DFT results

crystal	space group	case	functional	remark	result
reaction Rh(C2H4)2Cp(g) + 9 NH3(g) → Rh(s) + 9 HCN(g) + 31/2 H2(g)	-	-	RPBE//rev-vdW-DF2	this method missed its lab check, putting depositions too far uphill	ZPE-uncorrected reaction energy (electronic energies only) 17.45 eV; free energy change of the reaction at 200 °C, 1 bar of each gas 4.81 eV; free energy change of the reaction at 300 °C, 1 bar of each gas 2.90 eV; free energy change of the reaction at 400 °C, 1 bar of each gas 0.96 eV
a free-standing (110) film of 3 cation layers cut from non-polar orthorhombic (Pbcn) ZrO2	-	indexed on a 5.0 × 5.6 × 5.2 Å cell, bare	r²SCAN+rVV10	not checked against measurements	bulk energy of the parent phase with respect to monoclinic P21/c bulk 142.5 meV per cation
aqueous cleavage of the Si-O bond of Si(OH)2-O in the ring Si(OH)2O(SiH2O) (a cluster model of strained SiO2) by acid hydrolysis with H3O⁺	-	3 additional explicit water molecules, 1 M etchant, associative mechanism	DLPNO-CCSD(T)/CBS//B3LYP-D4 plus ωB97M-V/SMD solvation	this method missed its lab check; probably too high, as the hydronium must stay beside the bond	Gibbs free energy barrier at 25 °C (largest rise from the reactants or any preceding minimum) 54.5 kJ mol⁻¹; decadic logarithm of the Eyring–Polanyi rate per bond in s⁻¹ at 25 °C with etchant at 1 mol dm⁻³ 3.2
amorphous InGaO_x (In/Ga = 1/5)	-	Ga atom (neighbours O at 1.83, 1.83 and 1.85 Å; nearest metal Ga at 2.84 Å; 1.91 Å from the defect) with the most spin in its sphere at an O vacancy (charge +1; the missing O was bonded to 4 Ga; nearest metals Ga at 1.9 Å, Ga at 2.2 Å, Ga at 2.3 Å, Ga at 2.4 Å and Ga at 3.5 Å)	r²SCAN	not checked against measurements; a learned potential made the glass; it may ionize in a larger cell; this method's Ga and In couplings were 30 to 70% too small in two measured radicals; the isotropic part lacks core polarization; this form is never the stable one in HSE06	⁶⁹Ga isotropic hyperfine coupling constant 1894 MHz; gallium-69 principal hyperfine value of least magnitude 1834 MHz; ⁶⁹Ga hyperfine coupling Ayy (intermediate-magnitude principal value) 1835 MHz; largest-magnitude principal value of the ⁶⁹Ga hyperfine tensor 2012 MHz
HfZrO₄	P2₁, monoclinic	magnesium substituting for zirconium, ordered alloy, chemical potentials referenced to the elemental phases	r²SCAN with HSE06 band edges	not checked against measurements	formation energy with the Fermi level at midgap 4.07 eV; q minimizing the formation energy E_f(q) at EF = Eg/2 above the VBM -2 e
gas-phase reaction SiH₂I₂ + HCOOH → SiHI₂OCHO + H₂	-	-	transition-state theory with Eckart tunneling on CCSD(T)//ωB97X-D3(BJ)	the same calculation in ωB97M-V missed its lab check on rates; its basis overbinds saddles with such heavy atoms, so the barrier is probably too low	log10 rate constant (cm3 molecule-1 s-1, 100 °C, high-P limit) -28.1; log10 rate constant (cm3 molecule-1 s-1, 200 °C, high-P limit) -25.4; log10 rate constant (cm3 molecule-1 s-1, 300 °C, high-P limit) -23.6; log10 rate constant (cm3 molecule-1 s-1, 400 °C, high-P limit) -22.3
ScAl₇N₈	Cm, monoclinic	cobalt substituting for aluminum, ordered-alloy cell, site 2a, N coordination number 4, mean interatomic distance to these N atoms 1.91 Å	HSE06	-	nearest-neighbour Co–N distance, charge state -2 2.01 angstrom; cobalt displacement from the lattice site in the -2 charge state 0.21 angstrom
RuAl	Pm3̄m, cubic	copper atoms randomly occupying ruthenium lattice sites, concentration 12% on the ruthenium sublattice, 6.1 per 100 sites overall	r²SCAN on PBEsol geometries	-	approximate Ru share of the projected DOS at the Fermi level 98 %; approximate Al share of the projected DOS at the Fermi level 0.0 %; approximate Cu share of the projected DOS at the Fermi level 2 %
gas-phase reaction MnH(CO)5 → MnH(CO)4 + CO	-	-	ωB97M(2)//PBE0-D3(BJ)	this method missed its lab check	bond-breaking enthalpy at 298 K 214.4 kJ mol⁻¹
monoclinic HfO₂	P2₁/c, monoclinic	carbon in an interstitial position, charge +2, atom: Hf with 7 O at 2.02 to 2.25 Å and 1 C at 2.62 Å, 2.6 Å from the defect	HSE06 ΔSCF on r²SCAN geometries	such values missed their lab check, which had only other elements; the frozen core may make Hf's shifts 10 to 20% too large	binding-energy shift of the Hf 4f photoemission peak from its position in the defect-free material 0.83 eV
C	Fd3̄m, cubic	platinum at a substitutional site, charge state +1, 1 unpaired electron, free-carrier scattering neglected, defect concentration 1 × 10²⁰ cm⁻³	r²SCAN + T-matrix and Boltzmann transport	this method missed its lab check on dopants that give free carriers; leaves out scattering by the defect's spin or reorientation; rough, as its electronic state depends on the k-points; the force constants are rough	lattice contribution to thermal conductivity at room temperature including boundary scattering with Lb = 20 nm 60.3 W m-1 K-1; lattice contribution to thermal conductivity at room temperature including boundary scattering with Lb = 100 nm 152 W m-1 K-1; lattice contribution to thermal conductivity at room temperature including boundary scattering with Lb = 1000 nm 256 W m-1 K-1
HfO₂ (polar orthorhombic Pca2₁) doped with Y on 12.5% of the cation sublattice and charge-balanced by vacancies on 3.12% of O sites	-	(111) layer biaxially strained by 0%, one Hf₂₈Y₄O₆₂ quasirandom cell, no configurational averaging	HSE06 on r²SCAN+rVV10 geometries	not checked against measurements	computed band gap (counting any defect levels) 5.42 eV
the gas-phase dissociation MoFCl4 → MoCl4 + F	-	-	CCSD(T)//ωB97X-D3(BJ)	not checked against measurements; some of this molecule's thresholds have a large triples correction	BDE(0 K) 3.32 eV
Ru(CH2CHCHCH2)(PhEt) adsorbed on Ru(0001) precovered with 7.5 H per nm²	-	1.59 nm² cell, PhEt: ethylbenzene	rev-vdW-DF2	this method missed its lab check on clean surfaces	E_ads (negative if bound) -3.14 eV; ΔΔE_ads vs. clean surface (positive = weaker binding) 0.24 eV
BCC Ta asymmetric tilt GB (Σ3, GB planes (772̄)/(1 1 10), tilt axis [11̄0])	-	-	GGA-PBEsol	not checked against measurements	work of separation, W_sep 4.63 J m⁻²
amorphous In-Ga-Zn-O (In:Ga:Zn = 4:2:3)	-	O atom (neighbours Ga at 1.82 Å (which has 4 O), Zn at 1.99 Å (5 O), In at 2.08 Å (6 O); 3.38 Å from the defect) at an O vacancy (charge 0; the missing O was bonded to 1 In and 2 Ga; nearest metals Ga at 1.5 Å, In at 1.7 Å, Ga at 2.9 Å, In at 3.0 Å and Zn at 3.2 Å), spectral broadening 1 eV, measured ZnO peak used as the energy calibration standard	r²SCAN with a full core hole	such values missed their lab check; a learned potential made the glass	rising-edge energy at 0.25 Mb in the O K-edge absorption spectrum 531.92 eV; O K-edge absorption centroid position in the 528–548 eV window 538.72 eV; location of the 1st of 3 maxima in the O K-edge absorption cross-section 533.8 eV; O K-edge XAS peak position (peak 2 of 3) 538.5 eV; energy of the 3rd of 3 absorption maxima at the oxygen K edge 540.8 eV
oxygen vacancy (V_O) close to the interface between amorphous La₂O₃ and amorphous SiO₂	-	1.8 Å into the amorphous La2O3 from interface 1, total charge 0, reaction: the O vacancy + H2 → 2 H on its cations	r²SCAN + transition-state theory with a kT/h prefactor	one path at one site in one model; a lower spin state wasn't relaxed; not checked against measurements	log10(kf/s⁻¹) with zero-point energy correction at 125 °C 10.5; log10(kf/s⁻¹) with zero-point energy correction at 400 °C 11.7
Cl replacing Si at the (111) twin boundary in NiSi with the MnP structure	-	substitutional at a Si site 1.1 Å from the GB plane, one solute per 1.14 nm²	r²SCAN	not checked against measurements	energy of the segregated solute minus that of the solute on a substitutional site in bulk NiSi -0.43 eV
w-AlN:Lu with Lu at 33.3% of cation sites	-	stress-free, Al₃₂Lu₁₆N₄₈ SQS supercell, one configuration	HSE06 on r²SCAN+rVV10 geometries	this method missed its lab check	computed band gap (counting any defect levels) 4.29 eV
Y at an W site in a-WN	-	averaged over sites	r²SCAN	a learned potential made the glass	Bader charge on the Y atom 1.84 e; volume enclosed by the zero-flux surfaces around Y 12.2 Å³; local magnetic moment of Y 0.0 Bohr magnetons; dNN of Y 2.23 angstrom
Si	Fd-3m	Bi on Si's site at the 30° Shockley partial, Burgers vector 1/6⟨112⟩, line along ⟨110⟩, glide plane (111), core structure: glide set, with its core atoms paired along the line, one defect per 15.4 Å of line	dielectric-dependent r²SCAN hybrid on r²SCAN geometries	the same calculation in r2SCAN missed its lab check	segregation energy to the dislocation for charge state +1, sign chosen so that positive means attraction 0.33 eV
Si at an Ta site in a-TaN	-	averaged over sites	RPBE on r²SCAN geometries	not checked against measurements; a learned potential made the glass	substitutional formation energy referenced to bulk Si and bulk Ta 1.58 eV
the aqueous cleavage of the Si-N bond of Si(OH)3-NHSiH3 (a cluster model of silicon nitride) by water (helped by H2SO4)	-	3 further explicit waters, etchant at 1 mol/L, its parts already together, associative path	ωB97M-V/SMD//B3LYP-D4	this method missed its lab check; the change with temperature is unreliable; ωB97M-V's Si-N barriers are far below those from measured etch rates	Gibbs free energy barrier at 80 °C (largest rise from the reactants or any preceding minimum) 39.7 kJ mol⁻¹; per-bond log10 TST rate (rate in s⁻¹) for 1 M preassociated etchant at T = 80 °C 7.0; Gibbs free energy barrier at 160 °C (largest rise from the reactants or any preceding minimum) 56.4 kJ mol⁻¹; per-bond log10 TST rate (rate in s⁻¹) for 1 M preassociated etchant at T = 160 °C 6.2
gaseous WO2I2	-	-	PBE0-D3(BJ)	-	W–I distance, centre to ligand 2.60 angstrom; W–O distance, centre to ligand 1.687 angstrom; q(W) from IAO population analysis, central atom 1.46 e; Bader partial charge on the central tungsten atom 2.39 e